Calculated properties

Formula & Space group & System & Functional & Remark & Result \\
\hline
bare Cu(111) & - & reaction Hf(NMe2)4 → Hf(NMe2)3* + NMe2* (Hf(NMe2)4 = tetrakis(dimethylamido)hafnium) at a full inhibitor layer of acetic acid (bound by AcOH → C2H3O2* + ½ H2; 6.7 per nm²), less one molecule per cell,, 1.48 nm² cell, gas at 10 Pa & transition-state theory on optB88-vdW//r2SCAN+rVV10 & not checked against measurements; the inhibitors move aside, over an unknown barrier; the product can fall back, so it assumes a further step that takes 1 s; with estimated vibrations & log10 of the net rate per site in s⁻¹, ignoring competing reactions (150 °C) -11.9; log10 of the net rate per site in s⁻¹, ignoring competing reactions (250 °C) -13.1; log10 of the net rate per site in s⁻¹, ignoring competing reactions (350 °C) -14.0 \\
isolated In adatom on H-passivated Si(111) with one H per top-layer Si atom & - & - & transition-state theory on r2SCAN+rVV10 & this method missed its lab check on barriers; a lower site between the capping atoms may have been missed & rate per path of hopping in the easiest direction (25 °C) 2.6e+10 s⁻¹ \\
dissociation of adsorbed CHC into adsorbed C2 and H on O-precovered Ru(0001) (3.9 O atoms per nm²) & - & 1.02 nm² cell & harmonic transition-state theory on r2SCAN+rVV10//rev-vdW-DF2 & the same calculation in rev-vdW-DF2 missed its lab check on clean surfaces' barriers; the layer rearranges into a higher form than its reference, and a lower one may exist & log10 of the forward rate constant in s⁻¹ (200 °C) -0.9; log10 of the forward rate constant in s⁻¹ (300 °C) 1.6; log10 of the forward rate constant in s⁻¹ (400 °C) 3.4; log10 of the backward rate constant in s⁻¹ (300 °C, per site at unit coverages) 7.1 \\
cubic Al$_2$Y & Fd$\bar{3}$m, no. 227 & - & r2SCAN + defect scattering theory & not checked against measurements; this defect holds the excess only above a site fraction of about 2e-11 at 400 °C & residual resistivity per at.% of excess Al (dilute limit, with Al on Y's site as the compensating defect) 29.7 μΩ cm \\